Computed values

Crystal	Symmetry	Theory	Remark	Energy of mixing from NaSnF2Br and NaGeF2Br in the P21/m structure [meV/atom]
Na₂SnGeF₄Br₂	Pm	GGA-PBEsol	doubtful: the cell and its end members may not have kept one structure	2.732